Relaxed structures from a DFT study of the aqueous oxidation of the Ge-Si bond of Ge(OH)3-SiH3 (a cluster model of SiGe) by H2O2 with NH3; 3 further explicit waters, its parts already together, multistep oxidation

They can include metastable forms and fragments. Learned potentials proposed many of the starting structures.

The reactants' complex (1 Ge, 17 H, 1 N, 8 O and 1 Si atoms, singlet), relaxed in B3LYP-D4 in a continuum of water:
28
pbc="F F F"
O -0.232 0.65 -1.381
Ge -0.85 1.53 0.082
O -0.089 0.643 1.469
O -0.12 3.155 -0.048
Si -3.225 1.616 0.34
O 2.32 -0.262 0.461
O 2.381 0.232 -0.895
N 1.596 -2.77 0.154
O -1.225 -1.894 1.409
O -1.438 -1.792 -1.333
O 2.611 2.941 -0.306
H -0.653 -0.248 -1.448
H 0.824 0.356 1.211
H 0.867 3.12 -0.149
H -3.525 2.263 1.638
H -3.727 0.224 0.313
H -3.78 2.402 -0.786
H 2.08 -1.27 0.334
H 1.417 0.343 -1.145
H 0.697 -2.869 0.633
H 1.44 -3.014 -0.827
H 2.229 -3.474 0.539
H -0.855 -0.988 1.545
H -2.073 -1.897 1.877
H -1.4 -1.918 -0.352
H -0.894 -2.505 -1.701
H 2.659 1.994 -0.573
H 2.965 3.433 -1.062

The products' complex (1 Ge, 17 H, 1 N, 8 O and 1 Si atoms, singlet), relaxed in B3LYP-D4 in a continuum of water:
28
pbc="F F F"
O -1.448 0.31 -2.282
Ge -0.709 -0.193 -0.713
O -0.522 -1.934 -0.317
O -0.427 1.021 0.592
Si 2.324 -1.04 -1.131
O 1.023 -0.088 -1.44
O 1.702 2.414 -2.249
N -2.684 -0.213 -0.029
O -1.668 -2.495 2.137
O 1.877 2.539 0.513
O -0.922 -0.024 3.068
H -0.748 0.421 -2.944
H -0.979 -2.192 0.52
H 0.454 1.469 0.543
H 2.521 -1.263 0.325
H 3.523 -0.339 -1.661
H 2.227 -2.362 -1.802
H 1.394 1.49 -2.069
H 0.915 2.885 -2.561
H -3.251 -0.89 -0.547
H -2.752 -0.452 0.964
H -3.118 0.706 -0.151
H -1.183 -3.199 2.593
H -1.376 -1.654 2.57
H 1.916 2.623 -0.469
H 2.698 2.084 0.757
H -0.687 0.399 2.203
H -0.099 -0.022 3.58

An intermediate (1 Ge, 17 H, 1 N, 8 O and 1 Si atoms, singlet), relaxed in B3LYP-D4 in a continuum of water:
28
pbc="F F F"
O 1.498 -2.147 -0.278
Ge 1.583 -1.028 1.224
O 0.036 -1.809 1.93
O 2.894 -1.889 2.224
Si 1.859 1.689 1.018
O -0.337 2.208 -0.542
O 0.47 1.135 0.131
N -0.806 -1.536 -1.756
O -0.286 0.975 -3.036
O -2.624 1.581 0.931
O -2.304 -1.181 0.612
H 2.264 -1.994 -0.853
H -0.102 -1.515 2.844
H 2.736 -2.846 2.269
H 1.634 3.143 0.648
H 3.232 1.451 0.504
H 1.835 1.738 2.502
H 0.168 3.027 -0.349
H -0.666 -0.652 -2.289
H 0.095 -1.817 -1.3
H -1.5 -1.385 -0.987
H -1.132 -2.275 -2.386
H -0.318 1.539 -2.232
H -0.982 1.322 -3.614
H -1.884 1.926 0.386
H -3.426 1.944 0.526
H -2.45 -0.216 0.74
H -1.488 -1.389 1.131

An intermediate (1 Ge, 17 H, 1 N, 8 O and 1 Si atoms, singlet), relaxed in B3LYP-D4 in a continuum of water:
28
pbc="F F F"
O -0.57 -0.201 1.529
Ge 1.177 0.475 2.176
O 2.148 -1.142 1.87
O 1.636 1.076 0.434
Si -1.644 3.63 0.382
O -0.802 2.377 -0.385
O -1.657 1.2 -0.326
N 1.612 -0.712 -1.644
O 1.561 -3.039 0.026
O -1.162 -2.482 0.159
O -1.012 -0.161 -2.661
H -1.191 -0.194 2.275
H 2.429 -1.512 2.72
H 0.955 1.709 0.133
H -1.9 3.27 1.794
H -0.705 4.767 0.261
H -2.916 3.886 -0.328
H 1.66 -1.658 -1.21
H -1.217 0.644 0.423
H 0.691 -0.589 -2.115
H 1.686 0 -0.864
H 2.371 -0.592 -2.319
H 0.578 -3.018 0.051
H 1.814 -2.4 0.744
H -0.962 -1.661 0.682
H -1.702 -3.029 0.748
H -1.566 -0.955 -2.701
H -1.312 0.314 -1.851
